Calculated properties

AlBiSe3 in #12
functional: PBEsol+D3
calculated band gap: 0.83 eV

CaTiN2 in #166, keeping the CaHfN2 lattice
functional: DFT (r2SCAN)
calculated band gap: 0.45 eV

Fr3CsPt2H4 in #38, (100) biaxial strain, ε∥ = +3%, ε⊥ = 0
functional: hybrid DFT (HSE06)
calculated band gap: 2.02 eV

Hf2SnS3Te3 in #156
functional: vdW-DF3-opt2
calculated band gap: 0.00 eV

Ag2Al2STe2Se in C2
functional: DFT (r2SCAN)
calculated band gap: 1.64 eV

ZrPbO4 in #109
functional: DFT (r2SCAN)
calculated band gap: 1.31 eV

Ba2SnMnO6 in #225
functional: hybrid DFT (HSE06)
remark: not the ground state
calculated band gap: 1.30 eV

Ti2SnGeO8 in #65, keeping the Hf2SnGeO8 lattice
functional: GW (G0W0 from r²SCAN)
calculated band gap: 2.68 eV

BeZn3SeTe3 in Pmm2
functional: r²SCAN+rVV10
calculated band gap: 1.79 eV

HfZrSSe3 in P1
functional: HISS
calculated band gap: 1.48 eV

VCrSe2 in #115
functional: HSE06+D3(BJ)
calculated band gap: 0.00 eV

Sc2Hf2O7 in Fd-3m
functional: AM05
calculated band gap: 2.23 eV